First-principles data

When an In atom (bonded to 5 O at 2.03 to 2.26 Å) in low-density a-InGaZnO$_4$ model with ρ = 5.53 g·cm⁻³ (no defects, quench #7) is calculated with r2SCAN with semicore states (remark: such values missed their lab check, which had only other elements; a learned potential made the glass), the C_Q (e²qQ/h) of ¹¹⁵In is -384 MHz.